Computed values

## AsOF (Cc), +1% biaxial strain in the (100) plane
HSE06+D3 results
conduction-band effective mass: 0.85 m_0

## GdInS2 (R-3m, rhombohedral)
HSE06 results
theoretical E_g: 1.28 eV

## PtS8TiZr2 (P2/m, monoclinic), +3.6% uniaxial strain along [010], other dimensions held
r2SCANh results
theoretical smallest direct gap: 1.372 eV

## C6H22Br4N2Sn (P-1, triclinic)
HSE06+D3(BJ) results
theoretical smallest direct gap: 5.168 eV

## GaIn5Sb6 (P3m1, trigonal)
PET-OMAD-S (machine-learned potential) results
remark: without LO-TO splitting
highest-frequency Γ mode without LO–TO splitting: 196 cm^-1

## KBiHf2O6 (Amm2)
r²SCAN results
formation energy from the elements: -2.98 eV atom⁻¹

## HgPbSe3Sn (Imm2, orthorhombic)
r²SCAN results
V/N: 26.8 Å³/atom

## TaW4Cr4 (I4/mmm), +2% biaxial strain in the (001) plane, other dimensions held
r²SCAN results
average distance from each atom to its closest neighbor: 2.633 Å
d_min(Ta–first shell): 2.719 Å
distance from Ta to its farthest first-shell neighbor: 3.055 Å